Simulation summary

With HSE06, we obtain for N-for-O substitution with extra F near the interface of a-SiO2 capping a-InGaZnO4 (model 2) (6.4 angstroms inside the InGaZnO4 (amorphous) from interface 1) (remark: one site in one model) a spin-only total magnetic moment of the supercell, charge state +3 of 1 μB and a largest atomic Hirshfeld spin population, on N, charge state +3 of 0.48 μB.
Calculations on interstitial H near the interface of SiO2 on Si0.75Ge0.25(001) strained to Si (0.9 Å into the Si0.75Ge0.25 from interface 2, bonded to 2 Si at charge +1, bonded to 1 Si at charge -1) with HSE06 (remark: one site in one model) yield a spin-only total magnetic moment of the supercell, charge state -1 of 0.00 μB, a minimum bond length at the H atom (H–Si bond), charge state -1 of 1.539 Å and an IAO atomic charge of H for the defect in charge state -1 of -0.19 e.
Calculations on interstitial-type H defect near the boundary of non-crystalline HfO2 on non-crystalline In3GaZn2O8 (site in a-HfO2 at 0.2 Å from interface no. 1, bound to 1 O in the +1 state and to 1 In plus 1 Zn in the -1 state) with HSE06 (remark: one site in one model) yield a spin-only total magnetic moment of the supercell, charge state -1 of 0.00 μB, a minimum bond length at the H atom (H–Zn bond), charge state -1 of 1.749 Å and an IAO atomic charge of H for the defect in charge state -1 of -0.32 e.
Calculations on atomic nitrogen (one atom) on a free-standing pristine two-layer sheet of hexagonal SiO2 (in the landing configuration) with RPBE-D3(0) on r2SCAN+rVV10 geometries yield a net magnetic moment of 3 μB.
Calculations on an N vacancy near the interface of Si3N4 on the polar faces of Al0.25Ga0.75N (3.3 Å into the Al0.25Ga0.75N from interface 2, the N face, (000-1), of Al0.25Ga0.75N against Si3N4, at a site bonded to 1 Al + 3 Ga) with HSE06 (remark: one site in one model) yield a spin-only total magnetic moment of the supercell, charge state +2 of 1 μB, a shortest Ga···Ga separation across the vacancy, charge state +2 of 3.35 Å and a largest atomic Hirshfeld spin population, on Ga, charge state +2 of 0.20 μB.
Calculations on an O vacancy with added 2 H near the interface of amorphous HfO2 on amorphous In2O3 (6.5 Å into the amorphous In2O3 from interface 1) with HSE06 (remark: one site in one model; the passivant doesn't stay bonded at the defect) yield a spin-only total magnetic moment of the supercell, charge state +4 of 0.00 μB.
With HSE06, we obtain for vacant W site in freestanding monolayer WSi2N4 (remark: such sites, shapes and spins missed their lab check) a total magnetic moment (spin only) in charge state 0 of 0.0 μB, a total magnetic moment (spin only) in charge state -1 of 1 μB and a total magnetic moment (spin only) in charge state -2 of 2 μB.
With HSE06, we obtain for Mo vacancy in freestanding monolayer 2H-MoS2 (remark: may be a broken-symmetry spin state; such sites, shapes and spins missed their lab check) a total magnetic moment (spin only) in charge state +1 of 1 μB and a total magnetic moment (spin only) in charge state 0 of 0.0 μB.
Calculations on the intralayer interstitial Se_i in unsupported monolayer GaSe with HSE06 (remark: such sites, shapes and spins missed their lab check) yield a total magnetic moment (spin only) in charge state +2 of 0.0 μB, a total magnetic moment (spin only) in charge state +1 of 1 μB, a total magnetic moment (spin only) in charge state 0 of 0.0 μB, a total magnetic moment (spin only) in charge state -1 of 1 μB and a total magnetic moment (spin only) in charge state -2 of 0.0 μB.
With HSE06, we obtain for interstitial O near the interfaces of HfO2 on an interfacial SiO2 layer on Si(110) (0.7 Å into the amorphous SiO2 from interface 3, the second interface of SiO2 with HfO2, bonded to 1 Hf + 1 O at charge 0, bonded to 3 Hf at charge -2) (remark: one site in one model) a spin-only total magnetic moment of the supercell, charge state -1 of 1 μB, a minimum bond length at the O atom (O–Hf bond), charge state -1 of 2.112 Å, an IAO atomic charge of O for the defect in charge state -1 of -0.53 e and a largest atomic Hirshfeld spin population, on O, charge state -1 of 0.74 μB.
With HSE06, we obtain for interstitial H near the interface of amorphous HfO2 on amorphous SiO2 (4.0 Å into the amorphous HfO2 from interface 2, bonded to 1 O at charge +1, bonded to 3 Hf at charge -1) (remark: one site in one model; the H stays a proton, with its electrons on the stack's own atoms) a spin-only total magnetic moment of the supercell, charge state 0 of 1 μB, a minimum bond length at the H atom (H–O bond), charge state 0 of 0.971 Å, an IAO atomic charge of H for the defect in charge state 0 of 0.39 e and a largest atomic Hirshfeld spin population, on Hf, charge state 0 of 0.49 μB.
With HSE06, we obtain for an N vacancy near the interface of Si4O5N2 on Si(001) (1.7 Å into the amorphous Si4O5N2 from interface 1, at a site bonded to 3 Si) (remark: one site in one model) a spin-only total magnetic moment of the supercell, charge state +1 of 0.00 μB and a shortest Si···Si separation across the vacancy, charge state +1 of 2.53 Å.
Calculations on a Si dangling bond (backed by two C and one N) near the interface of nitrided SiO2 on 4H-SiC(11-20) (0.7 Å into the 4H-SiC from interface 1) with HSE06 (remark: one site in one model) yield a spin-only total magnetic moment of the supercell, charge state 0 of 1 μB, a minimum bond length at the Si atom (Si–N bond), charge state 0 of 1.772 Å, an IAO atomic charge of Si for the defect in charge state 0 of 0.87 e and a largest atomic Hirshfeld spin population, on Si, charge state 0 of 0.61 μB.
With RPBE-D3(0) on r2SCAN+rVV10 geometries, we obtain for one Xe atom on free-standing pristine graphene (at the transition state for passing through) (remark: bonds of the sheet break open; the spin state depends on the k-mesh) a net magnetic moment of 0.00 μB, a size of the largest atomic moment that opposes the main one (in its PAW sphere) of 0.19 μB and a size of the largest atomic moment (in its PAW sphere) of 0.30 μB.
Calculations on vacant O site near the boundary between non-crystalline Al2O3 and non-crystalline InGaZn4O7 (1.9 Å deep in the a-Al2O3 layer measured from interface 1, bonded to 4 Al) with HSE06 (remark: one site in one model) yield a spin-only total magnetic moment of the supercell, charge state +2 of 0.00 μB and a shortest Al···Al separation across the vacancy, charge state +2 of 2.64 Å.
With r2SCAN, we obtain for an extra La atom in hydrogenated amorphous silicon, with 10% H (charge +2, mean over cells' lowest sites) (remark: a learned potential made the glass; charge or spin leaves the guest in some cells) a total spin magnetic moment of 1 μB.
Calculations on oxygen vacancy (V_O) in the vicinity of the SiO2/GaN(1-100) interface (3.5 Å deep in the a-SiO2 layer measured from interface 2, bonded to 2 Si) with HSE06 (remark: one site in one model) yield a spin-only total magnetic moment of the supercell, charge state +1 of 1 μB, a shortest Si···Si separation across the vacancy, charge state +1 of 4.02 Å and a largest atomic Hirshfeld spin population, on Si, charge state +1 of 0.69 μB.
With HSE06, we obtain for Cr_ad on free-standing ML 2H-MoTe2 (remark: the same atoms are lower as another defect; the spin is unsure; such sites, shapes and spins missed their lab check) a total magnetic moment (spin only) in charge state 0 of 6 μB.
Calculations on interstitial H near the interface of amorphous HfO2 on amorphous InGaZn4O7 (0.7 Å into the amorphous HfO2 from interface 2, bonded to 1 O at charge +1, bonded to 1 In + 1 Zn at charge -1) with HSE06 (remark: one site in one model; its depth differs with its charge) yield a spin-only total magnetic moment of the supercell, charge state -1 of 0.00 μB, a minimum bond length at the H atom (H–Zn bond), charge state -1 of 1.721 Å and an IAO atomic charge of H for the defect in charge state -1 of -0.38 e.
Calculations on vanadium on W's site in free-standing monolayer WSSe (Janus 2H) with HSE06 (remark: such sites, shapes and spins missed their lab check) yield a total magnetic moment (spin only) in charge state +1 of 2 μB, a nearest-neighbor V–S distance in charge state +1 of 2.36 Å, a Bader charge of the V atom in charge state +1 of 1.38 e, a total magnetic moment (spin only) in charge state 0 of 1 μB, a nearest-neighbor V–S distance in charge state 0 of 2.34 Å and a Bader charge of the V atom in charge state 0 of 1.38 e.
With rev-vdW-DF2 on r2SCAN+rVV10 geometries, we obtain for a single Ar atom interacting with a free-standing graphene sheet with one C vacancy (translocation transition state) a net magnetic moment of 0.00 μB, a size of the largest atomic moment that opposes the main one (in its PAW sphere) of 0.18 μB and a size of the largest atomic moment (in its PAW sphere) of 0.36 μB.
With r2SCAN, we obtain for an extra Mo atom in amorphous SiOₓ with x = 1.5 (charge 0, mean over cells) (remark: the glass is a bond-switching model) a total magnetisation at the starting point of the migration path of 0 μB, a distance from Mo to its nearest atom at the start of migration of 2.20 Å and an E_strain(IS) of the amorphous host, migration of 4.49 eV.
With HSE06, we obtain for H-decorated O vacancy near the interface of amorphous Al2O3 on amorphous InGa3Zn2O8 (1.1 angstroms inside the InGa3Zn2O8 (amorphous) from interface 1) (remark: one site in one model; the passivant doesn't stay bonded at the defect) a spin-only total magnetic moment of the supercell, charge state +2 of 1 μB, a minimum bond length at the H atom (H–O bond), charge state +2 of 0.961 Å, an IAO atomic charge of H for the defect in charge state +2 of 0.39 e and a largest atomic Hirshfeld spin population, on Ga, charge state +2 of 0.39 μB.
Calculations on an O vacancy near the interface of SiO2 on Si3N4 (0.4 Å into the amorphous SiO2 from interface 1, at a site bonded to 2 Si) with HSE06 (remark: one site in one model; the carrier is trapped on other atoms nearby) yield a spin-only total magnetic moment of the supercell, charge state -2 of 0.00 μB and a shortest Si···Si separation across the vacancy, charge state -2 of 2.36 Å.